First-principles data

[r²SCAN+rVV10] VTiSi4 [P2/c], (001) facet, 4.1-Å-thick slab: E_vac − E_F = 3.90 eV
[GGA-PBE] MoPt2-type Ni2V, (001) facet, 7.5-Å-thick slab: E_vac − E_F = 4.51 eV
[GGA-PBEsol] TaTiSi4 [P21/m], neutral Si vacancy (V(Si)) (site 4 of 4), 24-atom simulation cell: density of states within about 0.4 eV of the Fermi energy = 0.323 states/eV per atom
[LDA] Ge5SiAsP5 [Cm], ultrathin sheet, layer number N = 1 (remark: doubtful): electron affinity χ = 4.13 eV